Boltzmann equation in r²SCAN+rVV10 run on Cd2OTe (No. 122) (remark: without scattering by electrons) finished: lattice thermal conductivity anisotropy ratio κ_max/κ_min at 300 K (BTE, r2SCAN) = 1.09, lattice thermal conductivity along the least conductive direction at 300 K (BTE, r2SCAN) = 1.88 W/(m·K), average lattice thermal conductivity at 300 K (r2SCAN+rVV10) = 1.99 W/(m·K)
r²SCAN+rVV10 run on fergusonite lanthanum niobate finished: enthalpy of formation = -3.47 eV per atom
r²SCAN+rVV10, harmonic run on La5Zn2O2 (No. 46) finished: one-dimensional root-mean-square displacement of zinc at 298 K from r2SCAN = 0.142 Å
an optimally tuned hybrid with spin-orbit coupling run on rynersonite (calcium metatantalate) finished: calculated band gap = 5.70 eV [experiment: CaTa2O6 (phase not stated): band gap = 4.0 eV]